We ran DFT (PBEsol) on the (11-20) surface of AgCu in P3m1 (t_film = 6.9 Å) and found that its mean distance to the nearest neighbour is 2.517 Å, its distance between the film's outermost nuclei is 5.680 Å and its shortest distance between two atoms is 2.377 Å.

We ran DFT (PBE) on the (100) surface of aluminum orthovanadate in I-4m2 (t_film = 3.7 Å) and found that its mean distance to the nearest neighbour is 1.762 Å, its distance between the film's outermost nuclei is 2.679 Å and its shortest distance between two atoms is 1.682 Å.

We ran DFT (PBEsol) on the (11-20) surface of PbCdTe₂ in R-3m (t_film = 6.6 Å) and found that its mean distance to the nearest neighbour is 2.905 Å, its distance between the film's outermost nuclei is 4.564 Å and its shortest distance between two atoms is 2.784 Å.

When the (110) surface of Fe₂NiNO in I4mm (t_film = 4.0 Å) is calculated with DFT (PBE), the mean distance to the nearest neighbour is 1.907 Å, the distance between the film's outermost nuclei is 2.254 Å and the shortest distance between two atoms is 1.853 Å.

We ran DFT (PBEsol) on the (001) surface of α-PbO2-type germanium oxide (t_film = 4.8 Å) and found that its mean distance to the nearest neighbour is 1.749 Å, its distance between the film's outermost nuclei is 4.185 Å and its shortest distance between two atoms is 1.741 Å.

When the (110) surface of pyrite-type ZnSe2 in Pa-3 (4.5 Å film) is calculated with DFT (PBE), the mean distance to the nearest neighbour is 2.427 Å, the distance between the film's outermost nuclei is 4.589 Å and the shortest distance between two atoms is 2.399 Å.

When the (001) surface of barium monosilicide in Cmcm (t_film = 4.1 Å) is calculated with DFT (PBEsol), the mean distance to the nearest neighbour is 2.817 Å, the distance between the film's outermost nuclei is 2.545 Å and the shortest distance between two atoms is 2.294 Å.

We ran DFT (PBEsol) on the (010) surface of AuCuSb in Pmm2 (t_film = 6.3 Å) and found that its mean distance to the nearest neighbour is 2.636 Å, its distance between the film's outermost nuclei is 4.176 Å and its shortest distance between two atoms is 2.532 Å.

We ran DFT (PBEsol) on the (0001) surface of trilithium bismuthide in P6₃/mmc (t_film = 12.7 Å) and found that its mean distance to the nearest neighbour is 2.726 Å, its distance between the film's outermost nuclei is 10.92 Å and its shortest distance between two atoms is 2.641 Å.

When the (100) surface of Ni₃Fe in I4/mmm (t_film = 3.5 Å) is calculated with DFT (PBEsol), the mean distance to the nearest neighbour is 2.372 Å, the distance between the film's outermost nuclei is 1.661 Å and the shortest distance between two atoms is 2.370 Å.

When the (111) surface of Pr in Fm-3m (5.2 Å film) is calculated with DFT (PBEsol), the mean distance to the nearest neighbour is 3.177 Å, the distance between the film's outermost nuclei is 2.622 Å and the shortest distance between two atoms is 3.177 Å.

We ran DFT (PBE) on the (11-20) surface of ScTaPd₂Sn₂ in R3m (t_film = 4.5 Å) and found that its mean distance to the nearest neighbour is 2.629 Å, its distance between the film's outermost nuclei is 2.566 Å and its shortest distance between two atoms is 2.551 Å.

We ran DFT (PBE) on the (010) surface of FeNiB2 in Pmn21 (5.2 Å film) (remark: doubtful) and found that its mean distance to the nearest neighbour is 1.919 Å, its distance between the film's outermost nuclei is 4.063 Å and its shortest distance between two atoms is 1.801 Å.

We ran DFT (PBEsol) on the (010) surface of RuRhCoAl₃ in Amm2 (t_film = 6.2 Å) and found that its mean distance to the nearest neighbour is 2.494 Å, its distance between the film's outermost nuclei is 4.267 Å and its shortest distance between two atoms is 2.441 Å.

We ran rev-vdW-DF2 on a sheet of orthorhombic GeS in Pnma (2 layers) and found that its mean distance to the nearest neighbour is 2.435 Å, its height between the outermost atoms is 7.906 Å and its mean spacing of the layers is 5.288 Å.

When the (100) surface of rammelsbergite (nickel diarsenide) (t_film = 11.7 Å) is calculated with DFT-LDA, the mean distance to the nearest neighbour is 2.273 Å, the distance between the film's outermost nuclei is 11.12 Å and the shortest distance between two atoms is 2.222 Å.

We ran DFT (PBE) on the (110) surface of VTaC2 in P4/mmm (8.7 Å film) and found that its mean distance to the nearest neighbour is 2.076 Å, its distance between the film's outermost nuclei is 6.641 Å and its shortest distance between two atoms is 1.939 Å.

When a two-dimensional crystal of 2H-tantalum(IV) sulfide (1L) is calculated with PBE+D3(BJ), the mean distance to the nearest neighbour is 2.472 Å, the height between the outermost atoms is 3.135 Å and the lattice constant a is 3.312 Å.

When the (110) surface of GeSiO₄ in C222₁ (t_film = 15.2 Å) is calculated with DFT (PBE), the mean distance to the nearest neighbour is 1.653 Å, the distance between the film's outermost nuclei is 14.05 Å and the shortest distance between two atoms is 1.610 Å.

When the (010) surface of YAlGe in Cmcm (t_film = 20.6 Å) is calculated with DFT (PBEsol), the mean distance to the nearest neighbour is 2.790 Å, the distance between the film's outermost nuclei is 18.97 Å and the shortest distance between two atoms is 2.709 Å.

We ran DFT (PBE) on the (110) surface of Ba2S3 in I41md (6.5 Å film) and found that its mean distance to the nearest neighbour is 2.672 Å, its distance between the film's outermost nuclei is 5.236 Å and its shortest distance between two atoms is 2.104 Å.

When a two-dimensional crystal of ScAsSe₂Te in R3m (number of layers: 2) is calculated with PBE+D3(BJ), the mean distance to the nearest neighbour is 2.717 Å, the height between the outermost atoms is 15.87 Å and the mean spacing of the layers is 9.434 Å.

When the (10-10) surface of Zr₃CN₂ in P-3m1 (t_film = 11.4 Å) is calculated with DFT (PBE), the mean distance to the nearest neighbour is 2.197 Å, the distance between the film's outermost nuclei is 10.02 Å and the shortest distance between two atoms is 2.036 Å.

We ran DFT (PBEsol) on the (001) surface of HfVSe4 in P21/c (6.0 Å film) and found that its mean distance to the nearest neighbour is 2.403 Å, its distance between the film's outermost nuclei is 4.524 Å and its shortest distance between two atoms is 2.333 Å.